Simulation summary

Within r2SCAN+rVV10, Al2ZnB6 (R-3m) (nonmagnetic calculation) is found to have an enthalpy of formation of 0.01 eV per atom.

3C-gallium(III) phosphide (bands: hse06, direction: fastest, kelvin: 300, field: 100, length: 50) was studied in ensemble Monte Carlo (on r2SCAN's valleys corrected by HSE06), where its electron mobility parallel to the electric field (Monte Carlo) equals 250 cm²/Vs.

Within r2SCAN meta-GGA, Ti3Sc5N8 (R-3m) is found to have a crystal density of 4.73 g/cm³, an energy above the convex hull of competing phases of 4 meV atom⁻¹, a cohesive energy of the solid of 6.62 eV per atom and an electronic density of states at the Fermi level N(EF) of 0.27 per eV per atom.

Within r2SCAN meta-GGA, ZrSc5N6 (C2/m) is found to have an enthalpy of formation of -2.18 eV per atom.

rhombohedral bismuth(III) telluride (R-3m) was studied in AMSET without the carriers' screening of phonons (r2SCAN's bands fitted to HSE06's, with spin-orbit coupling), where its AMSET thermopower at 600 K for 10¹⁹ cm⁻³ hole doping equals 24 μV K⁻¹, its 1/τ_POP (holes, pure crystal, 600 K) equals 104.4 per ps and its polar optical phonon (POP) fraction of intrinsic hole scattering at 600 K equals 80 %.

Within HSE06 hybrid DFT, K2LiVO4 (Cmc21) is found to have a calculated band gap of 5.60 eV.

Within r2SCAN meta-GGA, Zn2MgBi3O8 (P-1) is found to have an optical transmission window width above the lowest-energy plasmon of 0.74 eV, a width of the hyperbolic energy window of 0.18 eV, a CIELAB chroma of 5, a perceptual lightness L* of 50, an a* (+ red, − green) of -5 and a b* (yellowness/blueness) of 2.

Within HSE06 hybrid DFT, Al2GaN3 (I-4m2) is found to have a V/N of 10.7 Å³/atom.